DFT results

Crystal & Symmetry & System & Theory & Remark & Result \\
\hline
zircon-type hafnium orthosilicate & - & Ge atom occupying a Hf lattice site, growth conditions chosen to minimise the dopant's formation energy, chemical potentials of -3.25 eV (Ge) and -9.45 eV (Hf) referenced to the elements & r²SCAN with HSE06 band edges + a polaron self-interaction correction & not checked against measurements & E$_{f}$(q = +1, E$_{F}$ = E$_{VBM}$) 1.84 eV \\
2H-molybdenum disulphide & #194 & Nb atom occupying a Mo lattice site, growth conditions chosen to minimise the dopant's formation energy, chemical potentials of -3.17 eV (Nb) and -2.47 eV (Mo) referenced to the elements & r²SCAN+rVV10 with HSE06 band edges + a hydrogenic model with r²SCAN's band mass & not checked against measurements & E$_{f}$(q = 0, E$_{F}$ = E$_{VBM}$) 0.16 eV \\
orthorhombic hafnia & #29 & Sr atom occupying a Hf lattice site, growth conditions chosen to minimise the dopant's formation energy, chemical potentials of -5.78 eV (Sr) and -9.15 eV (Hf) referenced to the elements & r²SCAN with HSE06 band edges & not checked against measurements & E$_{f}$(q = +2, E$_{F}$ = E$_{VBM}$) 3.58 eV; E$_{f}$(q = 0, E$_{F}$ = E$_{VBM}$) 5.12 eV; E$_{f}$(q = -2, E$_{F}$ = E$_{VBM}$) 6.67 eV; formation energy (E$_{F}$ = E$_{g}$/2) 0.58 eV \\
magnesia & - & Er atom occupying a Mg lattice site, μ_Er = 0 eV and μ_Mg = 0 eV, referenced to the elements & r²SCAN with HSE06 band edges + a polaron self-interaction correction & the guest's 4f shell is frozen; not checked against measurements & E$_{f}$(q = 0, E$_{F}$ = E$_{VBM}$) 2.58 eV \\
wurtzite cadmium selenide & #186 & La atom occupying a Cd lattice site, growth conditions chosen to minimise the dopant's formation energy, chemical potentials of -3.69 eV (La) and 0 eV (Cd) referenced to the elements & r²SCAN+rVV10 with HSE06 band edges & not checked against measurements & E$_{f}$(q = +1, E$_{F}$ = E$_{VBM}$) -0.16 eV; formation energy (E$_{F}$ = E$_{g}$/2) 0.63 eV \\
tetragonal zinc orthostannate & #91 & Au atom occupying a Zn lattice site, Wyckoff position 4c, coordinated by 4 O at an average distance of 1.99 Å, most favourable growth conditions, Δμ_Au = 0 eV and Δμ_Zn = -2.18 eV relative to the elemental phases & r²SCAN with HSE06 band edges & a lower state may be missing; an unsure finite-size correction; not checked against measurements & E$_{f}$(q = +3, E$_{F}$ = E$_{VBM}$) 1.24 eV \\
gallium(III) arsenide & - & Ca atom occupying a Ga lattice site, growth conditions chosen to minimise the dopant's formation energy, chemical potentials of -2.51 eV (Ca) and -0.85 eV (Ga) referenced to the elements & r²SCAN with HSE06 band edges & not checked against measurements & E$_{f}$(q = +1, E$_{F}$ = E$_{VBM}$) 2.43 eV \\
tetragonal GeSi$_{3}$ & #115 & Mg interstitial, ordered alloy, under the most favorable growth conditions for the defect, Δμ_Mg = -0.53 eV relative to the elemental phase & r²SCAN with HSE06 band edges + a hydrogenic model with r²SCAN's band mass & a lower state may be missing; not checked against measurements & E$_{f}$(q = +1, E$_{F}$ = E$_{VBM}$) 2.17 eV; E$_{f}$(q = 0, E$_{F}$ = E$_{VBM}$) 3.07 eV \\
α-quartz SiO2 & P3221 & interstitial Cr, with the pure elements as reservoirs & DFT-HSE06 & a lower state may be missing; a hybrid suits this metal reservoir poorly; not checked against measurements & E$_{f}$(q = -1, E$_{F}$ = E$_{VBM}$) 11.31 eV; E$_{f}$(q = -2, E$_{F}$ = E$_{VBM}$) 18.61 eV \\
YAG (Y3Al5O12) & Ia-3d & interstitial Na, in the growth that favours it most, with chemical potentials relative to the elements of 0 eV for Na & r²SCAN with HSE06 band edges & a lower state may be missing; not checked against measurements & E$_{f}$(q = +1, E$_{F}$ = E$_{VBM}$) -0.74 eV; formation energy (E$_{F}$ = E$_{g}$/2) 2.39 eV \\
zinc-blende cadmium sulphide & - & Cr interstitial, under the most favourable growth conditions for the dopant, Δμ_Cr = -0.35 eV relative to the elemental phase & r²SCAN with HSE06 band edges & a lower state may be missing; an unsure finite-size correction; not checked against measurements & E$_{f}$(q = +3, E$_{F}$ = E$_{VBM}$) -1.35 eV \\
corundum-type gallium(III) oxide & - & N interstitial, under the most favourable growth conditions for the dopant, Δμ_N = -1.03 eV relative to the elemental phase & r²SCAN with HSE06 band edges & a lower state may be missing; not checked against measurements & E$_{f}$(q = +2, E$_{F}$ = E$_{VBM}$) 2.45 eV; E$_{f}$(q = +1, E$_{F}$ = E$_{VBM}$) 4.51 eV; E$_{f}$(q = 0, E$_{F}$ = E$_{VBM}$) 6.87 eV; E$_{f}$(q = -1, E$_{F}$ = E$_{VBM}$) 10.17 eV; E$_{f}$(q = -2, E$_{F}$ = E$_{VBM}$) 15.74 eV; E$_{f}$(q = -3, E$_{F}$ = E$_{VBM}$) 19.63 eV \\
zinc-blende InSb & F-43m & C on Sb's site, in the growth that favours it most, with chemical potentials relative to the elements of 0 eV for C and -0.41 eV for Sb & r²SCAN+rVV10 with HSE06 band edges + a hydrogenic model with r²SCAN's band mass & an unsure finite-size correction; not checked against measurements & E$_{f}$(q = 0, E$_{F}$ = E$_{VBM}$) 3.14 eV \\
monoclinic arsenic tritelluride & - & W atom occupying an As lattice site, Wyckoff 4i, first shell of 6 Te, mean neighbour distance 2.87 Å, at the chemical-potential limit most favourable to the defect (W: -0.32 eV, As: 0 eV, zero = pure element) & r²SCAN+rVV10 with HSE06 band edges & not checked against measurements & E$_{f}$(q = +3, E$_{F}$ = E$_{VBM}$) 0.45 eV; E$_{f}$(q = +2, E$_{F}$ = E$_{VBM}$) 0.61 eV; E$_{f}$(q = +1, E$_{F}$ = E$_{VBM}$) 0.80 eV; formation energy (E$_{F}$ = E$_{g}$/2) 1.18 eV \\
rutile titania & - & Cu interstitial, under the most favourable growth conditions for the dopant, Δμ_Cu = 0 eV relative to the elemental phase & r²SCAN with HSE06 band edges & a lower state may be missing; not checked against measurements & E$_{f}$(q = +3, E$_{F}$ = E$_{VBM}$) -3.91 eV; E$_{f}$(q = +2, E$_{F}$ = E$_{VBM}$) -2.81 eV; E$_{f}$(q = +1, E$_{F}$ = E$_{VBM}$) -0.62 eV; formation energy (E$_{F}$ = E$_{g}$/2) 0.57 eV \\
3C-silicon carbide & #216 & S atom occupying a C lattice site, growth conditions chosen to minimise the dopant's formation energy, chemical potentials of -1.14 eV (S) and -0.59 eV (C) referenced to the elements & r²SCAN with HSE06 band edges & not converged with the cell's size; not checked against measurements & E$_{f}$(q = +2, E$_{F}$ = E$_{VBM}$) -0.83 eV; E$_{f}$(q = +1, E$_{F}$ = E$_{VBM}$) 1.18 eV; formation energy (E$_{F}$ = E$_{g}$/2) 1.40 eV \\